harmonic transition-state theory on r²SCAN+rVV10//rev-vdW-DF2 predicts that SiBr$_{2}$(CH$_{3}$)$_{2}$* → SiBr$_{2}$CH$_{3}$* + CH$_{3}$* on Mo(110) (remark: the same calculation in rev-vdW-DF2 missed its lab check on barriers; the path may rise further; only an estimate, as no saddle converged; further bonds break past the saddle) has a 200 °C forward rate constant, log10(k/s⁻¹) of 11.0, a 300 °C forward rate constant, log10(k/s⁻¹) of 11.2, a 400 °C forward rate constant, log10(k/s⁻¹) of 11.4, a log10 of the backward rate constant in site⁻¹ s⁻¹ at 300 °C and unit coverages of 9.5 and a log10 of the fraction of gas-phase collisions with the surface that lead to reaction at 300 °C of 0.0.

harmonic transition-state theory on optB88-vdW//rev-vdW-DF2 gives the step in which adsorbed RuOF$_{4}$ and adsorbed B react to give adsorbed RuOF$_{3}$ and adsorbed BF on Ru(0001) (remark: the same calculation in rev-vdW-DF2 missed its lab check on barriers; a lower path, on which other bonds change too, may exist) a common logarithm of the rate constant of the forward reaction in s⁻¹ per site, at 200 °C and unit coverages of 2.7, a common logarithm of the rate constant of the forward reaction in s⁻¹ per site, at 300 °C and unit coverages of 4.6, a common logarithm of the rate constant of the forward reaction in s⁻¹ per site, at 400 °C and unit coverages of 5.9 and a log10 of the backward rate constant in site⁻¹ s⁻¹ at 300 °C and unit coverages of -11.8.